tetragonal CuGeP₂ [I-42d, No. 122] by SCAN => electronic DOS in a window of about ±0.2 eV centered on the Fermi energy 0.489 states/eV per atom